HSE06@PBE predicts that tetragonal Pb₂GaSbO₆ (P4/mmm) (+2.25% axial strain along [110] at fixed cross-section) has a calculated band gap of 1.68 eV.
PBEsol gives hexagonal Na₃Cl₂Br (P6̄m2) a lowest optical phonon at the zone centre (negative if imaginary) of 62.07 cm⁻¹ and a mean electronic relative permittivity of 2.690.